DFT results

## Sr$_2$CuNi$_3$P$_4$ [P-4m2, no. 115]
AM05 results
calculated electronic band gap: 0.00 eV

## BaPdO3 [P63/mmc]
revTPSS results
calculated electronic band gap: 1.64 eV

## BaAgNiAl5 [C2/m], +0.75% uniaxial strain along [010]
DFT (PBEsol) results
calculated electronic band gap: 0.00 eV

## ScVNO [P4/mmm, no. 123]
hybrid DFT (HSE06) results
calculated electronic band gap: 1.33 eV

## In3Al3P4As2 [P3m1], +3% biaxial strain in the (0001) plane, other dimensions held
hybrid DFT (HSE06) results
calculated electronic band gap: 1.53 eV

## In$_4$C$_3$ [R-3m, no. 166]
HSE12 results
calculated electronic band gap: 0.00 eV

## Al$_4$NP$_2$Sb [Amm2, no. 38], sheared by +4.5% between the [010] and [001] axes
hybrid DFT (HSE06) results
calculated electronic band gap: 0.00 eV

## BrF$_5$ [Cmc2$_1$, no. 36]
HSE06+D3 results
calculated electronic band gap: 5.58 eV

## ScSb$_2$O$_4$Cl [P4/mmm, no. 123]
DFT (r2SCAN) results
calculated electronic band gap: 1.39 eV

## Zr4MoN4 [I4/m], -1.5% biaxial strain in the (001) plane
DFT (PBEsol) results
calculated electronic band gap: 0.00 eV

## MnCu$_4$Al$_5$ [P4/mmm, no. 123]
GAM results
calculated electronic band gap: 0.00 eV

## CrPt9Ag2 [P4/mmm], spins ferromagnetic
hybrid DFT (HSE06) results
calculated electronic band gap: 0.00 eV

## AgCNSe [Pnnm, no. 58]
DD-r2SCANH results
calculated electronic band gap: 3.93 eV

## HfZr$_3$SiC$_2$ [Cmcm, no. 63]
HSE03 results
calculated electronic band gap: 0.00 eV

## HfZrC2 [P63/mmc]
DFT (PBEsol) results
calculated electronic band gap: 0.00 eV

## LaCoSiP [P4/nmm, no. 129]
hybrid DFT (HSE06) results
calculated electronic band gap: 0.00 eV